Calculated properties

1. Ti<sub>2</sub>MnRh<sub>2</sub>CuGa<sub>2</sub> (P-4m2, no. 115), neutral Mn-on-Ga antisite defect (Mn<sub>Ga</sub>), 32-atom cell: DFT (PBEsol) density of states within about 0.4 eV of the Fermi level 0.481 states/eV per atom, spin polarisation near the Fermi level 6.71 %, net spin moment of the cell 3.943 μB, largest spin moment on one atom 3.353 μB